formula  space group  theory  DOS within ~0.4 eV of EF [states/eV per atom]
Al2 Ti1  Pmmn, #59  TPSS  0.724